First-principles data

* individual Ag atom on the (100) surface of Cu: transition-state theory on PBEsol with r2SCAN+rVV10's prefactor (remark: the same calculation in r2SCAN+rVV10 missed its lab check on barriers) Γ_hop per path in the easiest direction at 25 °C 44000 s⁻¹, Γ_hop per path in the easiest direction at 100 °C 1.6e+06 s⁻¹, Γ_hop per path in the easiest direction at 250 °C 9.2e+07 s⁻¹, Γ_hop per path in the easiest direction at 400 °C 8.8e+08 s⁻¹